First-principles data

r²SCAN+rVV10 predicts that C₁₅H₉BrClF₄IO₃ (space group P1̄) has a nearest-neighbour bond length d(H–O) of 0.99 Å, a nearest-neighbour bond length d(C–H) of 1.08 Å, a nearest-neighbour bond length d(C–O) of 1.22 Å, a nearest-neighbour bond length d(C–F) of 1.34 Å, a C–C nearest-neighbor distance of 1.38 Å and a nearest-neighbour bond length d(C–Br) of 1.89 Å.
r²SCAN+rVV10 predicts that Np₂LaTl₃Se₆ (space group C2/m) has a Np-projected spin moment magnitude from a calculation with spin-orbit coupling of 3.56 μ_B and a total spin moment M_spin with spin–orbit coupling (SOC) of 7.75 μB per formula unit.
DFT-r2SCAN gives In₃Zn (space group P4/mmm) an optical reflectivity R at 450 nm of 92 %, an optical reflectivity R at 550 nm of 92 %, an optical reflectivity R at 633 nm of 92 % and an optical reflectivity R at 650 nm of 92 %.
DFT-r2SCAN predicts that Ni₃Rb₂S₄ (space group Fmmm) has an average QTAIM atomic volume of Rb of 27.2 Å^3, an average QTAIM atomic volume of Ni of 13.7 Å^3 and an average QTAIM atomic volume of S of 26.4 Å^3.
DFT-r2SCAN predicts that the 99Ru Mössbauer effect in AuRuP₂O₈ (space group P1̄) has an isomer shift at Ru nuclei with respect to a metallic Ru absorber of -0.28 mm/s, a Ru quadrupole coupling constant of 1.16 mm/s, an EFG Vzz (Ru) of 15.0 ×10²¹ V/m² and a ηQ(Ru) of 0.83.
DFT-r2SCAN predicts that ScBa₂AsO₆ (space group Fm3̄m) has an atomic volume of 12.8 A^3/atom.
DFT-r2SCAN predicts that ZnCoMn (space group P3m1) has an atomic volume of 12.7 A^3/atom.
DFT-r2SCAN gives In₂AuPd (space group P3̄m1) an imaginary part of the interband dielectric function at 0.5 eV of 43, an imaginary part of the interband dielectric function at 0.75 eV of 38, an imaginary part of the interband dielectric function at 1 eV of 26, an imaginary part of the interband dielectric function at 1.25 eV of 21, an imaginary part of the interband dielectric function at 1.5 eV of 15 and an imaginary part of the interband dielectric function at 2 eV of 9.1.